Calculated properties

Calculations on alpha-AlLiO<sub>2</sub> (temperature: 300, carriers: electrons, doping: 19) with r²SCAN yield a mobility of electrons at 300 K by AMSET along the second-best axis of 145 cm²/(V s), a share of polar phonons in the pure crystal's scattering of electrons at 300 K of 83 %, a rate at which polar phonons scatter electrons in the pure crystal at 300 K of 21.4 per ps, a mobility with 10¹⁹ electrons per cm³ at 300 K by AMSET of 81 cm²/(V s), a conductivity with 10¹⁹ electrons per cm³ at 300 K by AMSET of 130 S/cm and a peak power factor with electrons at 300 K by AMSET along the best axis of 5.1 μW/(cm K²).